DFT results

With r²SCAN ΔSCF on r²SCAN+rVV10 geometries, we obtain for a surface Hf atom (bonded to 6 O, and to N of the adsorbate; 3.3 Å below the adsorbate-free surface's top heavy atom) beside intact adsorbed N2H4 on a-HfO2 with OH coverage of 6.7 nm⁻² (coverage 0.84 per nm²) (remark: its lab check passed, but had no case like this; one small patch, and a learned potential made the glass; less sure for a transition metal in a compound) a Hf 4f7/2 core-level shift with respect to the substrate line of 0.27 eV, an initial-state Hf 4f7/2 chemical shift referenced to the substrate signal of 0.18 eV and a screening component of the substrate-referenced hafnium 4f7/2 binding-energy shift of 0.09 eV.